Computed values

polar o-ZrO$_{2}$ with 6.25% of the cations replaced by In and 1.56% of the O sites left vacant as compensation, single-domain (111) epitaxial film at -2% in-plane biaxial strain, single Zr$_{30}$In$_{2}$O$_{63}$ SQS, 1 ∥ long axis, 3 ∥ polarization defined relative to the fluorite phase
functional: r²SCAN
remark: not checked against measurements
stress-form piezoelectric constant (e33): -1.65 C m⁻²
stress-form piezoelectric constant (e31): -1.28 C m⁻²
stress-form piezoelectric constant (e32): -1.77 C m⁻²
stress-form piezoelectric constant (e15): -0.09 C m⁻²
stress-form piezoelectric constant (e24): 0.78 C m⁻²

an O vacancy near the interface of amorphous HfO2 on amorphous InGaZn4O7, 6.7 Å into the amorphous InGaZn4O7 from interface 1, total charge 0, reaction: the O vacancy + H2 → 2 H on its cations
functional: r²SCAN
remark: one path at one site in one model; only H's modes are counted; not checked against measurements
change in forward barrier height due to zero-point energy, for hydrogen: -0.098 eV
ZPE correction to the forward barrier (D): -0.069 eV
zero-point vibrational energy correction to the reverse activation barrier, ordinary hydrogen (¹H): -0.089 eV
ZPE(transition state) − ZPE(final state) for deuterium: -0.063 eV
zero-point energy correction to the reaction energy, with hydrogen: -0.009 eV
ΔE$_{ZPE}$ (reaction, D): -0.007 eV